Cu2HfS3 (C2/m) / r2SCAN meta-GGA / second-order elastic constant C11 133 GPa / second-order elastic constant C12 45.5 GPa / second-order elastic constant C13 42.0 GPa / second-order elastic constant C22 133 GPa / second-order elastic constant C23 35.2 GPa / second-order elastic constant C33 69.4 GPa
Bi3Mn2Sb3O14 (R-3m) / r2SCAN+U / second-order elastic constant C11 277 GPa / second-order elastic constant C12 109 GPa / second-order elastic constant C13 120 GPa / second-order elastic constant C33 248 GPa / second-order elastic constant C44 85.4 GPa / second-order elastic constant C14 4.7 GPa
Au3Zn8 (C2/m) / r2SCAN meta-GGA / second-order elastic constant C11 196 GPa / second-order elastic constant C12 98.9 GPa / second-order elastic constant C13 76.5 GPa / second-order elastic constant C22 154 GPa / second-order elastic constant C23 108 GPa / second-order elastic constant C33 159 GPa
rhombohedral magnesium nickel iron oxide MgNiFe₄O₈ (R3m, rhombohedral) / r2SCAN+U / second-order elastic constant C11 303 GPa / second-order elastic constant C12 134 GPa / second-order elastic constant C13 122 GPa / second-order elastic constant C33 291 GPa / second-order elastic constant C44 62.3 GPa / second-order elastic constant C14 17.9 GPa